{"compound": "IrPd3In4", "space_group": "P4/mmm", "method": "r²SCAN", "electron-phonon resistivity at 300 K [uOhm cm]": 12}
{"compound": "Mg6Al2N", "space_group": "Fm-3m", "method": "GGA-PBEsol", "electron-phonon resistivity at 300 K [uOhm cm]": 13}
{"compound": "VIrGa", "space_group": "I4mm", "method": "GGA-PBEsol", "electron-phonon resistivity at 300 K [uOhm cm]": 35}
{"compound": "Hf4AgZn", "space_group": "P4/mmm", "method": "GGA-PBEsol", "electron-phonon resistivity at 300 K [uOhm cm]": 46}
{"compound": "TiMo5Sb2", "space_group": "P-4m2", "system": "in the TiV5Sb2 lattice", "method": "r²SCAN", "electron-phonon resistivity at 300 K [uOhm cm]": 15}
{"compound": "Hf2TaNbC4", "space_group": "P2/m", "method": "GGA-PBEsol", "electron-phonon resistivity at 300 K [uOhm cm]": 17}
{"compound": "NbO-type tungsten mononitride", "method": "r²SCAN", "electron-phonon resistivity at 300 K [uOhm cm]": 19}
{"compound": "Nb3Mo5", "space_group": "Amm2", "method": "GGA-PBEsol", "electron-phonon resistivity at 300 K [uOhm cm]": 5}
{"compound": "ZrTi2Ru", "space_group": "P4mm", "method": "r²SCAN", "electron-phonon resistivity at 300 K [uOhm cm]": 71}
{"compound": "MgYPdRh", "space_group": "F-43m", "system": "in the MgYPdAg lattice", "method": "r²SCAN", "electron-phonon resistivity at 300 K [uOhm cm]": 17}
{"compound": "Ca2MgAl3", "space_group": "R-3m", "method": "GGA-PBEsol", "electron-phonon resistivity at 300 K [uOhm cm]": 13}
{"compound": "BaRhIrSi2", "space_group": "I-4m2", "method": "r²SCAN", "electron-phonon resistivity at 300 K [uOhm cm]": 17}
{"compound": "NbWSnP", "space_group": "Imm2", "method": "GGA-PBEsol", "electron-phonon resistivity at 300 K [uOhm cm]": 21}
{"compound": "MgScCu2", "space_group": "P4/mmm", "method": "GGA-PBEsol", "electron-phonon resistivity at 300 K [uOhm cm]": 12}
{"compound": "TiCu2Al", "space_group": "Fm-3m", "method": "r²SCAN", "electron-phonon resistivity at 300 K [uOhm cm]": 16}
{"compound": "BaAuGe3", "space_group": "I4mm", "method": "r²SCAN", "electron-phonon resistivity at 300 K [uOhm cm]": 21}